Computed values

GGA-PBEsol gives Mg1 Ni3 O4 (R-3m) (pressure: 1.5 GPa) a volumetric strain of -0.708 %.

GGA-PBE gives As1 Li1 O2 (R-3m) an elastic modulus C13 of 43.37 GPa, an elastic modulus C33 of 150.1 GPa and an elastic modulus C44 of 31.93 GPa.

LAK predicts that InCuSn2 (Pmma) (on the lattice of AuCuSn2) has a D(E) averaged from about 0.2 eV below to about 0.2 eV above E_F of 0.371 states/eV per atom.

GGA-PBEsol gives Cr1 N4 Nb3 (Imm2) (pressure: 12 GPa) an a-axis lattice constant of 2.854 Å, a b of 11.05 Å, a lattice constant c of 4.914 Å, a density ρ of 8.286 g/cc, a ⟨d_NN⟩ of 2.113 Å and a minimum first-shell coordination distance d_min of Nb of 2.120 Å.